First-principles data

Compound	Symmetry	Case	Theory	Remark	Result
K2Mn3S4	P2/c	neutral H interstitial, 36-atom cell, from the pure elements	PBEsol	not the ground state	E_form 0.08 eV
orthorhombic YFeO3	Pnma	-	r2SCAN	doubtful	formation energy per atom -2.76 eV/atom
LaPd5Ag2	I4/mmm	-	GAM	doubtful: it includes the strain energy of another functional's geometry	formation energy per atom -0.40 eV/atom
Hf4MoC5	R-3m	-	vdW-DF	-	density of states within about 0.4 eV of the Fermi energy 0.223 states/eV per atom
Ca4In2O	I41/amd	substitutional Sr impurity at the Ca site (13-fold site), 1 in every 16 substituted	HSE06	-	substitution energy E_sub 0.33 eV
ScPdNiGa	F-43m	(110) face, 4.3 Å thick film	r2SCAN	-	vacuum work function 3.58 eV
Au3AgIn5	I-4m2	-	PBEsol	-	wavenumber of the lowest-lying optical phonon at the Brillouin zone centre (negative if imaginary) 29.47 cm-1
LaScO2S	Cmcm	-	r2SCAN	-	formation energy per atom -3.32 eV/atom
InGa7As8	Pm	neutral As monovacancy (site 8 of 8), 32-atom supercell, elemental reference states	optPBE-vdW	doubtful: it includes the strain energy of another functional's geometry	E_form 2.64 eV
Hf3Zr2S4Se6	Cm	two-dimensional crystal, number of layers: 1	LDA	-	computed electronic band gap 0.49 eV
In5Ga2Sb7	I-4m2	substitutional Si impurity at the Sb site (site 3 of 4), 1 in every 14 substituted	r²SCAN+SOC	doubtful: it includes the strain energy of another functional's geometry	substitution energy E_sub 1.18 eV
YHBrI	-	neutral Br monovacancy in a sheet, 36-atom supercell, elemental reference states	HSE06	-	E_form 3.75 eV